Computed values

MACE-MPA-0+D3(BJ) (machine-learned potential) gives a Nb_Mg center in wurtzite MgTe [P63mc, no. 186] (1 in every 24 substituted) a substitution energy of 3.85 eV. LDA predicts that a Sc_Ti center in TiS3 [P21/m, no. 11] (1 in every 8 substituted) (remark: doubtful: it includes the strain energy of another functional's geometry) has a substitution energy of -0.11 eV. PET-OMat-S (machine-learned potential) predicts that a Cu_Ru center in Ga2Ru2YC [P4/mmm, no. 123] (1 in every 8 substituted) has a substitution energy of 1.47 eV. r2SCAN gives a Cu_Zn center in Al2ZnSe3Te [P1, no. 1] (1 in every 5 substituted) a substitution energy of 1.63 eV. HSE06 gives Cu substituting for Si in Ni2SiO4 [Fd-3m] (1 in 4) (remark: doubtful: it includes the strain energy of another functional's geometry) a substitution energy of 9.77 eV. r²SCAN+rVV10 predicts that a F_O center in MoOCl4 [I4, no. 79] (1 in every 4 substituted) has a substitution energy of -0.40 eV. r2SCAN gives a Zr_Nb center in monoclinic double perovskite NbInSr2O6 (1 in every 4 substituted) a substitution energy of 1.17 eV. PBEsol gives a Pt_B center in wurtzite BP [P63mc, no. 186] (1 in every 36 substituted) (remark: doubtful) a substitution energy of 3.04 eV.